First-principles data

Task: estimate the r²SCAN+rVV10 result for Ga₂CrTe₄ (P3̄m1) (remark: the magnetic order is undecided).
Answer: net magnetic moment μ 0.53 μ_B/atom

Task: estimate the r²SCAN+rVV10 result for BiO(HCO₃) (C2/m).
Answer: net magnetic moment μ 0.00 μ_B/atom

Task: estimate the r²SCAN+rVV10 result for Ta₃Ru₈Al₃Sn₂ (P4/mmm).
Answer: net magnetic moment μ 0.00 μ_B/atom

Task: estimate the r²SCAN0 result for Ba31YO31N (P4mm).
Answer: net magnetic moment μ 0.00 μ_B/atom

Task: estimate the r²SCAN+rVV10 result for RbPrSe₄ (P4/nbm) (remark: 4f moments left out).
Answer: net magnetic moment μ 0.00 μ_B/atom

Task: estimate the r²SCAN+rVV10 result for BaLa9As8SeS (Pmmm).
Answer: net magnetic moment μ 0.00 μ_B/atom

Q: What does r2SCAN meta-GGA give for La₄Zn₃O₉ (Pnma)?
A: The net magnetic moment μ is 0.00 μ_B/atom.

Q: What does r2SCAN meta-GGA give for SrAg₂GeS₄ (I4̄2m)?
A: The net magnetic moment μ is 0.00 μ_B/atom.

Q: What does r²SCAN+rVV10 give for KBa₇Bi₂SbTe₃ (P2₁/m)?
A: The net magnetic moment μ is 0.00 μ_B/atom.

Q: What does r2SCAN meta-GGA give for Cu₆IrO₈ (Immm)?
A: The net magnetic moment μ is 0.07 μ_B/atom.

Q: What does r2SCAN meta-GGA give for Nd2O3 (R-3c) (remark: 4f moments left out)?
A: The net magnetic moment μ is 0.00 μ_B/atom.

Task: estimate the r2SCAN meta-GGA result for Ir2FeGa (Fm-3m).
Answer: net magnetic moment μ 1.14 μ_B/atom